Computed values

compound, symmetry, system, functional, remark, result
alpha-quartz germanium(IV) oxide, "P3_121, #152", defect pair of hafnium at the germanium position and hafnium at the germanium position, PBE0, -, "association energy (Hf_Ge^{0} + Hf_Ge^{+} -> (Hf_Ge–Hf_Ge)^{+}, isolated defects minus complex) 0.50 eV; association energy (Hf_Ge^{0} + Hf_Ge^{0} -> (Hf_Ge–Hf_Ge)^{0}, isolated defects minus complex) -0.15 eV"
Mo2CoB2, Immm, "(001) surface, ending in half a plane of CoB2 over Mo", DFT (r2SCAN), -, average surface stress (f_xx + f_yy)/2 (positive in tension) 3.1 N/m
monazite-type strontium selenate, -, "nitrogen at the oxygen position, site 4e at 0.33 0.61 0.02, in equilibrium with the phases into which the crystal would decompose", r2SCAN with HSE06 band edges, further charges may be stable, "formation energy (charge +2, Fermi level at VBM) 0.86 eV; formation energy (charge +1, Fermi level at VBM) 2.25 eV; formation energy (charge 0, Fermi level at VBM) 4.53 eV; formation energy (charge -1, Fermi level at VBM) 7.86 eV"
Bi4Sb2S9(1 1 -2) surface, "C2/c, #15", "terminated by 3 S, with 3 S and Bi4Sb2 beneath", r2SCAN+rVV10, -, surface formation energy 0.24 J/m²